Computed values

We ran r²SCAN-D4//ωB97X-D3(BJ) on gaseous Mo(iPrCp) (name: (isopropylcyclopentadienyl)molybdenum) and found that its adiabatic electron affinity is 1.07 eV. When gaseous Rh(NMe2)2 (name: bis(dimethylamido)rhodium) is calculated with CCSD(T)//ωB97X-D3(BJ) (remark: not checked against measurements; a ground state's spin is unsure; this method's vertical and adiabatic electronic energies are in an impossible order, so at least one is poor), the adiabatic electron affinity is 1.13 eV. When gaseous Cr(CO)5 (name: pentacarbonylchromium) is calculated with B2GP-PLYP-D3(BJ)//ωB97X-D3(BJ) (remark: this method's mean absolute error is over its lab check's limit; spin-contaminated), the adiabatic electron affinity is 1.79 eV. When gaseous YH(NMe2) (name: (dimethylamido)hydridoyttrium) is calculated with ωB97M-V//ωB97X-D3(BJ) (remark: not checked against measurements), the adiabatic electron affinity is 0.76 eV. When gaseous MgH(NiPr2) (name: (diisopropylamido)hydridomagnesium) is calculated with r²SCAN-D4//ωB97X-D3(BJ) (remark: not checked against measurements; the ion is at best metastable), the adiabatic electron affinity is 0.20 eV and the anion vertical detachment energy is 0.98 eV. When gaseous BH2(OH2) (name: aquadihydridoboron) is calculated with CCSD(T)//ωB97X-D3(BJ) (remark: not checked against measurements; the neutral has a lower form; this method's vertical and adiabatic electronic energies are in an impossible order, so at least one is poor), the adiabatic electron affinity (the anion is in loosely held pieces) is 3.53 eV. When gaseous Mo(NH3) (name: amminemolybdenum) is calculated with r²SCAN-D4//ωB97X-D3(BJ) (remark: not checked against measurements; a ground state's spin is unsure), the adiabatic electron affinity (the anion is in loosely held pieces) is 0.29 eV. When gaseous TiCp(OH)2 (name: (cyclopentadienyl)dihydroxotitanium) is calculated with CCSD(T)//ωB97X-D3(BJ) (remark: not checked against measurements; a ground state's spin is unsure), the adiabatic electron affinity is -0.09 eV and the anion vertical detachment energy is 0.55 eV.